First-principles data

At the r2SCAN level, orthorhombic Ag3Sb (space group Pmmn, #59) shows a λ_dip (reflectance) of 690 nm and a R at the reflectance dip of 56 %.
At the r2SCAN level, Sr3Ag4Ge4 (space group Immm) shows an absorptive part of the interband relative permittivity at 3 eV of 8.9 and an absorptive part of the interband relative permittivity at 5 eV of 6.5.
At the r2SCAN+rVV10 level, monoclinic TaPt2Se3 (space group P21/m, #11) shows an electric field gradient Vzz at Ta of -19.2 ×10²¹ V/m², a Ta quadrupolar asymmetry parameter ηQ of 0.24, a magnitude of e²qQ/h at the Ta site of 1472 MHz and a highest NQR transition frequency for Ta of 314 MHz.
According to r2SCAN, tetragonal Sr2ZrPt7Ge3 (space group I-4m2, #119) has a single-crystal elastic constant C11 of 190 GPa, a single-crystal elastic constant C12 of 102 GPa, a single-crystal elastic constant C13 of 107 GPa, a single-crystal elastic constant C33 of 186 GPa, a single-crystal elastic constant C44 of 59.7 GPa and a single-crystal elastic constant C66 of 50.6 GPa.
At the r2SCAN+rVV10 level, rhombohedral Tl6PbCl8 (space group R-3, #148) shows an electric field gradient Vzz at Tl of 3.29 ×10²¹ V/m², a Tl quadrupolar asymmetry parameter ηQ of 0.74, an electric field gradient Vzz at Pb of 2.10 ×10²¹ V/m² and a Pb quadrupolar asymmetry parameter ηQ of 0.00.
At the r2SCAN level, ZrCo2Cu (space group P4/mmm) shows a 4d-projected electron count per Zr site in the occupied bands of 3.3, a Zr 4d-band center vs. EF (occupied states) of -3.07 eV, a 3d-projected electron count per Co site in the occupied bands of 7.9, a Co 3d-band center vs. EF (occupied states) of -1.92 eV, a 3d-projected electron count per Cu site in the occupied bands of 9.6 and a Cu 3d-band center vs. EF (occupied states) of -3.72 eV.
According to r2SCAN+U, NiPdO3 (space group R-3) has a nearest-neighbour Ni–O distance of 1.99 Å and a nearest-neighbour Pd–O distance of 2.00 Å.
According to r2SCAN shifted to the HSE06 gap + spin-orbit coupling, monoclinic Cs2(OH)At (space group P21/m, #11) has a refractive index along the b axis at 589 nm of 1.81, a RI at 589 nm (vibration direction 43° from a) of 1.82 and a 589 nm refractive index for polarization 23° off the c-axis of 1.83.
According to r2SCAN, triclinic SrBi7Ti6O24 (space group P1, #1) has a single-crystal elastic constant C44 of 51.0 GPa, a single-crystal elastic constant C55 of 60.3 GPa, a single-crystal elastic constant C66 of 63.8 GPa, a single-crystal elastic constant C14 of -3.0 GPa, a single-crystal elastic constant C15 of -0.4 GPa and a single-crystal elastic constant C16 of -6.0 GPa.
According to r2SCAN, orthorhombic TiTaNb14 (space group Cmmm, #65) has a density of electronic states at εF of 1.42 per eV per atom.
At the r2SCAN level, Ba2GeO4 (space group P21/c) shows a 2p-projected electron count per O site in the occupied bands of 5.2 and a band center ε_2p − E_VBM of occupied O states of -1.36 eV.
At the r2SCAN level, orthorhombic CrNiIr2 (space group Pmmm, #47) shows an absorptive part of the interband relative permittivity at 3 eV of 23 and an absorptive part of the interband relative permittivity at 5 eV of 6.5.
According to r2SCAN, tetragonal Y3Cu4B4C3 (space group I4/mmm, #139) has an Y 4d PDOS at EF (states/eV/Y atom) of 0.37, a Cu 3d PDOS at EF (states/eV/Cu atom) of 0.11, a B 2p PDOS at EF (states/eV/B atom) of 0.26 and a C 2p PDOS at EF (states/eV/C atom) of 0.13.
According to r2SCAN, orthorhombic HoReB4 (space group Pbam, #55) has a 5d-projected electron count per Ho site in the occupied bands of 2.1, a Ho 5d-band center vs. EF (occupied states) of -4.42 eV, a 5d-projected electron count per Re site in the occupied bands of 5.7, a Re 5d-band center vs. EF (occupied states) of -3.74 eV, a 2p-projected electron count per B site in the occupied bands of 2.5 and a B 2p-band center vs. EF (occupied states) of -5.12 eV.
At the r2SCAN level, rhombohedral Sr2Pd6SnP (space group R-3m, #166) shows an absorptive part of the interband relative permittivity at 3 eV of 8.6 and an absorptive part of the interband relative permittivity at 5 eV of 3.9.
According to r2SCAN, tetragonal LaUZn2Sb2O2 (space group P4mm, #99) has a nearest-neighbour U–O distance of 2.37 Å, a nearest-neighbour La–O distance of 2.42 Å and a nearest-neighbour Zn–Sb distance of 2.71 Å.
At the r2SCAN+rVV10 level, rhombohedral Ca2BiAt (space group R-3m, #166) shows a nearest-neighbour Ca–Bi distance of 3.13 Å and a nearest-neighbour Ca–At distance of 3.52 Å.
According to r2SCAN, orthorhombic Nb3Mo2Rh (space group Cmmm, #65) has a mean atomic volume of 16.4 Å3/atom.
According to r2SCAN, La5Ag2Bi (space group I4/mcm) has a mean atomic volume of 31.9 Å3/atom.
At the r2SCAN+rVV10 level, triclinic C18H12Cl2N2O4 (space group P-1, #2) shows a formation energy per atom of -0.19 eV/atom.
According to r2SCAN+rVV10, Rb6HgO2 (space group P-31m) has an electric field gradient Vzz at Rb of 9.26 ×10²¹ V/m², a Rb quadrupolar asymmetry parameter ηQ of 0.42, a magnitude of e²qQ/h at the Rb site of 29.9 MHz, a highest NQR transition frequency for Rb of 15.4 MHz, an electric field gradient Vzz at O of -0.54 ×10²¹ V/m² and an O quadrupolar asymmetry parameter ηQ of 0.00.
According to r2SCAN+U, orthorhombic Sr2Pb2YCu3O8 (space group Pmna, #53) has a calculated band gap Eg of 1.17 eV.
According to r2SCAN, tetragonal CaPd4SnP2 (space group P4/mmm, #123) has a 4d-projected electron count per Pd site in the occupied bands of 9.3, a Pd 4d-band center vs. EF (occupied states) of -3.57 eV, a 5s-projected electron count per Sn site in the occupied bands of 1.5, a Sn 5s-band center vs. EF (occupied states) of -8.00 eV, a 5p-projected electron count per Sn site in the occupied bands of 2.7 and a Sn 5p-band center vs. EF (occupied states) of -3.68 eV.
According to r2SCAN, tetragonal TiWN2 (space group P4/mmm, #123) has an electric field gradient Vzz at Ti of 1.18 ×10²¹ V/m², a Ti quadrupolar asymmetry parameter ηQ of 0.00, a magnitude of e²qQ/h at the Ti site of 7.04 MHz, a highest NQR transition frequency for Ti of 1.51 MHz, an electric field gradient Vzz at W of -8.32 ×10²¹ V/m² and a W quadrupolar asymmetry parameter ηQ of 0.00.
At the r2SCAN+rVV10 level, Tl2B2Se7 (space group C2/c) shows an electron effective mass at 3° from [101] of 0.31 m_0, an electron effective mass at 13° from [10−1] of 4.2 m_0 and a b-axis electron effective mass of 7.4 m_0.
According to r2SCAN+rVV10, trigonal NaSrYBr6 (space group P-31c, #163) has a magnitude of e²qQ/h at the Br site of 74.8 MHz and a highest NQR transition frequency for Br of 40.8 MHz.
At the r2SCAN level, PaAgSbN (space group P4/nmm) shows a Drude plasma energy ħΩ_p of 0.64 eV, a Fermi-surface rms average of vF of 1.96 ×10⁵ m/s, an interconnect figure of merit ρλ of 268 ×10⁻¹⁶ Ω m², a minimum plasma frequency of 0.49 eV, a largest intraband plasma frequency of 0.70 eV and a ρλ product along the best axis of 227 ×10⁻¹⁶ Ω m².
At the r2SCAN+U level, triclinic Cu2CoSeO6 (space group P-1, #2) shows a nearest-neighbour Se–O distance of 1.75 Å, a nearest-neighbour Cu–O distance of 1.91 Å and a nearest-neighbour Co–O distance of 2.00 Å.
According to r2SCAN+U, Cs2LiNpCl6 (space group Fm-3m) has a nearest-neighbour Li–Cl distance of 2.60 Å, a nearest-neighbour Np–Cl distance of 2.74 Å and a nearest-neighbour Cs–Cl distance of 3.77 Å.
At the r2SCAN level, orthorhombic ZrCrP (space group Pnma, #62) shows a density of electronic states at εF of 0.26 per eV per atom.
At the r2SCAN level, tetragonal MgZn2Ga2 (space group I4/mmm, #139) shows a mean Bader atomic volume of magnesium of 7.6 Å³, a mean Bader atomic volume of zinc of 21.1 Å³ and a mean Bader atomic volume of gallium of 18.4 Å³.
At the r2SCAN level, tetragonal NaAcOSe (space group P4/nmm, #129) shows an electric field gradient Vzz at O of 0.22 ×10²¹ V/m², an O quadrupolar asymmetry parameter ηQ of 0.00, a magnitude of e²qQ/h at the O site of 0.138 MHz, a highest NQR transition frequency for O of 0.041 MHz, an electric field gradient Vzz at Se of 0.48 ×10²¹ V/m² and a Se quadrupolar asymmetry parameter ηQ of 0.00.